[r2SCAN+rVV10] Pnma YF3(010) on Fm-3m Cu(110) (remark: this method missed its lab check): bulk-crystal DC dielectric constant of the film material in the thickness direction = 8.93, bulk high-frequency dielectric constant of the film material along the film normal = 2.59
[r2SCAN+rVV10] B1 MgO (100)/hexagonal WC (10-10) (remark: this method missed its lab check): bulk-crystal DC dielectric constant of the film material in the thickness direction = 9.38, bulk high-frequency dielectric constant of the film material along the film normal = 3.01
[r2SCAN+rVV10] orthorhombic SrZrO3 (010)/cubic Ir (100) (remark: this method missed its lab check): bulk-crystal DC dielectric constant of the film material in the thickness direction = 36.0, bulk high-frequency dielectric constant of the film material along the film normal = 4.25
[r2SCAN+rVV10] orthorhombic ScAlN2 (010)/tetragonal MoO2 (001) (remark: this method missed its lab check): bulk-crystal DC dielectric constant of the film material in the thickness direction = 9.84, bulk high-frequency dielectric constant of the film material along the film normal = 5.24
[r2SCAN+rVV10] orthorhombic AlGaN2 (010)/cubic TaN (100) (remark: this method missed its lab check): bulk-crystal DC dielectric constant of the film material in the thickness direction = 8.62, bulk high-frequency dielectric constant of the film material along the film normal = 4.74
[r2SCAN+rVV10] orthorhombic YAlO3 (001)/cubic TiN (100) (remark: this method missed its lab check): bulk-crystal DC dielectric constant of the film material in the thickness direction = 17.1, bulk high-frequency dielectric constant of the film material along the film normal = 3.94
[r2SCAN+rVV10] monoclinic Nb2O5 (100)/cubic Ir (111) (remark: this method missed its lab check): bulk-crystal DC dielectric constant of the film material in the thickness direction = 39.3, bulk high-frequency dielectric constant of the film material along the film normal = 5.78
[r2SCAN+rVV10] trigonal GeO2 (10-10)/ML WS2 (remark: this method missed its lab check): bulk-crystal DC dielectric constant of the film material in the thickness direction = 6.02, bulk high-frequency dielectric constant of the film material along the film normal = 2.99
[r2SCAN+rVV10] R-3c Al2O3(0001) on Pm-3m NiAl(111), which rearranged (remark: this method missed its lab check): bulk-crystal DC dielectric constant of the film material in the thickness direction = 11.2, bulk high-frequency dielectric constant of the film material along the film normal = 3.08
[r2SCAN+rVV10] P42/nmc HfO2(001), distorted by relaxation, on Im-3m Mo(100) (remark: this method missed its lab check): bulk-crystal DC dielectric constant of the film material in the thickness direction = 16.9, bulk high-frequency dielectric constant of the film material along the film normal = 4.48
[r2SCAN+rVV10] tetragonal MgF2 (100)/cubic HfN (100) (remark: this method missed its lab check): bulk-crystal DC dielectric constant of the film material in the thickness direction = 5.29, bulk high-frequency dielectric constant of the film material along the film normal = 1.96
[r2SCAN+rVV10] monoclinic Al2O3 (100)/cubic VN (100) (remark: this method missed its lab check): bulk-crystal DC dielectric constant of the film material in the thickness direction = 8.03, bulk high-frequency dielectric constant of the film material along the film normal = 3.01
[r2SCAN+rVV10] trigonal Si3N4 (10-10)/hexagonal Co (10-11), which rearranged (remark: this method missed its lab check): bulk-crystal DC dielectric constant of the film material in the thickness direction = 7.84, bulk high-frequency dielectric constant of the film material along the film normal = 4.07
[r2SCAN+rVV10] trigonal Ca(OH)2 (0001)/body-centered cubic Mo (110) (remark: this method missed its lab check): bulk-crystal DC dielectric constant of the film material in the thickness direction = 4.34, bulk high-frequency dielectric constant of the film material along the film normal = 2.49
[r2SCAN+rVV10] cubic LaAlO3 (110)/rock-salt NbN (100) (remark: this method missed its lab check): bulk-crystal DC dielectric constant of the film material in the thickness direction = 29.5, bulk high-frequency dielectric constant of the film material along the film normal = 4.48
[r2SCAN+rVV10] Fm-3m BaF2(111) on monolayer MoSe2 (remark: this method missed its lab check): bulk-crystal DC dielectric constant of the film material in the thickness direction = 7.33, bulk high-frequency dielectric constant of the film material along the film normal = 2.30